Simulation summary

With r²SCAN, we obtain for an O vacancy with 2 N in place of 2 O beside it near the interface of amorphous Al2O3 on β-Ga2O3(-201) (d_int = 1.1 Å (in a-Al2O3, from interface #1)) (remark: one site in one model; one charge is only metastable; the glass itself may hold the carrier; involves a charge at which two N have bonded as N2 or its anion; the defect moves or rebonds away from this site; includes a wider rearrangement of the stack; the same calculation in HSE06 missed its lab check) a thermodynamic transition level ε(+4/+3) relative to the β-Ga2O3 VBM of -0.02 eV and a thermodynamic transition level ε(+4/+2) relative to the β-Ga2O3 VBM of -0.28 eV. With HSE, we obtain for V_O near the a-SiO2/β-Ga2O3(-201) interface (1.7 Å into the β-Ga2O3 layer from interface 1, site with 3 gallium neighbours) (remark: one site in one model; a metastable level; a nearby site is lower; a lower state of another sort isn't counted; not converged with the cell's size; this method missed its lab check) a thermodynamic transition level ε(+2/+1) relative to the β-Ga2O3 VBM of 3.15 eV, a transition level below conduction band of β-Ga2O3 (+2/+1) of 1.05 eV, a thermodynamic charge-state transition energy (+2/+1) measured from the valence band top of amorphous SiO2 of 4.00 eV and a conduction band minimum of amorphous SiO2 minus the (+2/+1) charge transition level of 3.48 eV.